Calculations on BiInTa2Se8 (P2) with MACE-MPA-0+D3(BJ) (machine-learned potential) yield a frequency of the lowest Γ-point optical mode (negative values denote imaginary frequencies) of -26.36 cm-1.